Computed values

1. cubic Bi3Hf4Ir4Sb (space group P-43m): r2SCAN+rVV10 energy of mixing from HfIrSb and HfIrBi in the F-43m structure 2.271 meV/atom